Simulation summary

trigonal AgNiIrF6 [P-31c] by r²SCAN+U => electron effective mass in the ab plane 0.59 m_0, electron effective mass along c 0.58 m_0
hexagonal SrCaSn [P-62m] by r²SCAN => electron effective mass in the ab plane 0.73 m_0, electron effective mass along c 0.039 m_0
monoclinic CaAc2ZrO6 [P21/c] by r²SCAN => effective electron mass in the b direction 1.2 m_0, electron effective mass at 9° from c* 1.4 m_0, me* (9° from [100]) 4.0 m_0
SrIn2CrF8 [P-1] by r²SCAN+U => electron effective mass me* at 3° from c 0.39 m_0, electron effective mass m* along a direction tilted 4° from the reciprocal axis a* 0.93 m_0, effective mass of electrons (2° from the normal to the a–c plane) 1.5 m_0
monoclinic BaInBrCl2 [P21/m] by r²SCAN+rVV10 => effective mass of electrons normal to the (100) plane 0.55 m_0, effective electron mass in the b direction 1.2 m_0, electron effective mass along c 7.4 m_0
triclinic C9H14O3 [P-1] by r²SCAN+rVV10 => electron effective mass m* along a direction tilted 9° from the reciprocal axis a* 2.1 m_0, effective electron mass along a direction 9° from [010] 11 m_0
triclinic C11H12Cl3N2O2PS [P-1] by r²SCAN+rVV10 => me* (14° from [100]) 3.6 m_0, electron effective mass along a direction 11° from [01−1] 11 m_0, effective mass of electrons (24° from the normal to the a–c plane) 19 m_0
monoclinic K3Ba2PaS6 [C2/m] by r²SCAN+rVV10 => me* (3° from [100]) 38 m_0, effective electron mass in the b direction 42 m_0
monoclinic PaVO4F [C2/m] by r²SCAN => electron effective mass along a direction 12° from [10−1] 2.8 m_0, electron effective mass along a direction 7° from [101] 11 m_0, effective electron mass in the b direction 12 m_0
monoclinic Li2MgSiO4 [P21/c] by r²SCAN => effective electron mass in the b direction 0.50 m_0, electron effective mass at 16° from c* 0.52 m_0, me* (16° from [100]) 0.53 m_0
HgSnTeO6 [P-31c] by r²SCAN => electron effective mass in the ab plane 0.22 m_0, electron effective mass along c 0.23 m_0
CeSe2S [P21/m] by r²SCAN+rVV10 => effective electron mass in the b direction 8.9 m_0, electron effective mass along [100] 14 m_0
monoclinic C10H12N2O4Zn [P2/c] by r²SCAN+rVV10 => electron effective mass me* at 9° from c 3.1 m_0, effective electron mass in the b direction 5.0 m_0, electron effective mass m* along a direction tilted 9° from the reciprocal axis a* 34 m_0
rhombohedral KNa2AlH6 [R3] by r²SCAN => electron effective mass in the ab plane 0.56 m_0, electron effective mass along c 0.43 m_0
orthorhombic YNbNi2Sn2 [Pmn21] by r²SCAN => electron effective mass along c 0.46 m_0, electron effective mass along [100] 0.79 m_0, effective electron mass in the b direction 1.6 m_0
rhombohedral GdScO2 [R-3m] by r²SCAN => electron effective mass in the ab plane 0.82 m_0, electron effective mass along c 32 m_0
Cs2Cu2NpSe4 [C2/m] by r²SCAN+rVV10 => effective electron mass in the b direction 3.0 m_0, electron effective mass m* along a direction tilted 8° from the reciprocal axis a* 17 m_0
rhombohedral RbTl2ErBr6 [R3] by r²SCAN+rVV10 => electron effective mass in the ab plane 1.6 m_0, electron effective mass along c 0.87 m_0
triclinic (N2)(AsF5) [P1] by r²SCAN+rVV10 => electron effective mass along a direction 7° from [10−1] 1.4 m_0, electron effective mass along a direction 11° from [111] 1.8 m_0, electron effective mass along a direction 24° from [01−1] 2.0 m_0
triclinic Ba9Nb2O(CN2)N8 [P-1] by r²SCAN => me* (2° from [100]) 0.97 m_0, effective mass of electrons (5° from the normal to the a–c plane) 2.3 m_0, electron effective mass me* at 6° from c 4.1 m_0
FrMo(SO4)2 [P-3] by r²SCAN+U => electron effective mass in the ab plane 5.3 m_0
Sm6RuO12 [R-3] by r²SCAN => electron effective mass in the ab plane 6.8 m_0, electron effective mass along c 6.8 m_0
Ca3GeO4Cl2 [Pnma] by r²SCAN => electron effective mass along [100] 0.45 m_0, electron effective mass along c 0.46 m_0, effective electron mass in the b direction 0.50 m_0
monoclinic C10H12BrNO3 [P21] by r²SCAN+rVV10 => effective mass of electrons normal to the (100) plane 2.1 m_0, effective electron mass in the b direction 2.5 m_0, electron effective mass along c 9.4 m_0